1. rearranged form of fluorinated wurtzite ZnO(10-10), with F, after replacing 1.5 O per nm² by 2 F each, reaction O(surface) + 2 HF(g) → 2 F(surface) + H2O(g), 1.34 nm² cell: RPBE//r2SCAN+rVV10 (remark: not checked against measurements; a rebuilt layer, which a real surface needn't reach) mean reaction energy (from zero up to this coverage) -0.99 eV, mean reaction energy (from 0.7 per nm² up to this coverage) -1.36 eV